First-principles data

| Formula | Symmetry | System | Method | Remark | Result |
|---|---|---|---|---|---|
| Ruddlesden-Popper Ba2ZrO4 | I4/mmm | - | DFT-r2SCAN | - | bulk modulus K 116 GPa |
| Sr3LuBi3 | P213 | temperature: 300, mass of: Lu, mass: 138.9 | Boltzmann equation in r2SCAN+rVV10, with Lu's mass set to 138.9 | - | wave-like tunneling fraction of the lattice thermal conductivity at room temperature from the Boltzmann transport equation in r2SCAN with the mass of one element altered 26.28 %; Γ_4ph/Γ_total of heat-carrying phonons at room temperature (r2SCAN, BTE, mass of one element changed) 11.9 %; Λ50 at room temperature (phonon BTE, r2SCAN, mass of one element changed) 8.4 nm; BTE-calculated LTC along the a axis at room temperature using r2SCAN with one element assigned a different mass 0.65 W/mK; κL along b at room temperature (r2SCAN, phonon BTE, modified mass for one element) 0.65 W/mK; phonon thermal conductivity in the c direction at room temperature from the BTE with r2SCAN force constants and one element assigned a different mass 0.65 W/mK |
| perovskite lanthanum scandate | - | - | DFT-r2SCAN | without LO-TO splitting | highest-frequency Γ mode without LO–TO splitting 669 cm⁻¹ |
| (BF3)(SeOF2)(CF4)2(0 0 1) surface | P1 | - | r2SCAN+D4 | - | surface energy σ 0.08 J m-2 |
| Ca3Cu2O5 | Immm | - | r2SCAN+U | - | ω_max(Γ) without LO-TO splitting 641 cm⁻¹; strength of the most intense infrared absorption line normalised to the summed strength of all lines 22 %; IIR of the most intense line 1351 km/mol per formula unit; total IR intensity per unit volume 51.25 km/mol per Å³ |
| Gd3Mg2AlSi2O12 | I41/acd | temperature: 300 | DFT-r2SCAN | - | r2SCAN BTE 4ph share of heat-carrying phonon scattering at room temperature 3.4 %; MFP below which phonons contribute 50% of κ_lat at room temperature (r²SCAN, BTE) 93.3 nm |
| BeSiS3 | I-42d | - | r2SCAN+rVV10 | - | density 2.47 g/cm^3; signed distance to the hull of all other phases (positive above) 41 meV atom⁻¹; cohesive energy 4.48 eV/atom |
| Ir2Te5 | Pbcn | - | r2SCAN+rVV10 | - | density 10.08 g/cm^3; signed distance to the hull of all other phases (positive above) 47 meV atom⁻¹; cohesive energy 4.22 eV/atom; density of states at the Fermi level 0.32 per eV per atom |
| CrTc2C2 | P63/mmc | - | DFT-r2SCAN | - | modulus of rigidity (G) 227 GPa; Young's modulus E 562 GPa |
| Ca4LaBiTa2O12 | P1 | temperature: 300 | Boltzmann equation in r2SCAN | - | orientationally averaged κ_lat at room temperature from r2SCAN 1.76 W/mK; smallest principal value of the lattice thermal conductivity tensor at room temperature from the Boltzmann transport equation with r²SCAN 1.68 W/mK; ratio of maximum to minimum directional lattice thermal conductivity at room temperature from the Boltzmann transport equation with the r2SCAN functional 1.11; mean phonon Γ/ω (r2SCAN, 300 K) 4.2 %; fractional contribution of intermode tunnelling to κph at room temperature from the phonon Boltzmann equation in r2SCAN 31.49 % |
| LaAcO2Te | Pmmn | (130) surface | r2SCAN+rVV10 | - | surface energy σ 0.82 J m-2 |
| Li8InGa7Te16 | P-4 | - | r2SCAN+rVV10 | - | total magnetic moment per atom 0.00 μB per atom |
| K2Au2Zn | I4/mmm | - | DFT-r2SCAN | - | density 5.69 g/cm^3; signed distance to the hull of all other phases (positive above) 140 meV atom⁻¹; cohesive energy 2.17 eV/atom; density of states at the Fermi level 0.36 per eV per atom |
| KAgSe2 | P4/mbm | element: Ag | r2SCAN+rVV10, harmonic | - | frequency of the lowest-lying optic mode at the Brillouin-zone centre (r²SCAN, imaginary taken as negative) 26 cm⁻¹; largest vibrational wavenumber at the Brillouin-zone centre (r2SCAN, LO shift omitted) 242 cm⁻¹; lowest cell-doubling phonon frequency (r2SCAN, negative if imaginary) 25 cm⁻¹; frequency of the leading phonon instability in r²SCAN (negative, 0 if no mode is unstable) 0 cm⁻¹; max. phonon freq. (r2SCAN) 254 cm⁻¹; first moment of the normalized r2SCAN phonon density of states 125 cm⁻¹ |
| BaCaN4 | C2/m | - | DFT (LDA) | - | modulus of rigidity (G) 36 GPa; Young's modulus E 96 GPa |
| TmTh2Pt2AgSn3 | P3m1 | carriers: holes | a thermal average over PBEsol's bands (fitted to HSE06's) | - | m*h,cond (HSE06 bands) 0.425 m_0 |
| CuHg3O4 | C2/c | - | r2SCAN+U | - | bulk modulus K 81 GPa |
| ZnTiMoO6 | P3 | - | r2SCANh | - | total magnetic moment per atom 0.00 μB per atom |
| vanadium dioxide chloride(4 0 1) surface | Pnma | - | r2SCAN+rVV10 | - | surface energy σ 0.18 J m-2 |
| Ba4In6O13 | Iba2 | (100) surface | DFT-r2SCAN | - | surface energy σ 0.92 J m-2 |
| Mg4HgCd2ZnSb16 | P1 | - | derived from AMSET without the carriers' screening of phonons (r2SCAN's bands fitted to HSE06's, with spin-orbit coupling), and from the phonons' Boltzmann equation (r2SCAN+rVV10) | - | peak p-type ZT at 600 K with the lattice thermal conductivity scaled from 300 K 0.64 |
| Cu7S3Cl4 | I-4m2 | - | r2SCAN, for the best-conducting or the mean polarisation | - | lowest plasmon excitation energy (polarization-averaged or polarized along the best-conducting direction) 1.87 eV |
| NbNF | P4/mmm | - | r2SCAN, for the best-conducting or the mean polarisation | - | lowest plasmon excitation energy (polarization-averaged or polarized along the best-conducting direction) 2.69 eV |
| In4Ge(PF6)4Cl2 | C2 | - | r2SCAN+rVV10 | - | modulus of rigidity (G) 5 GPa; Young's modulus E 13 GPa |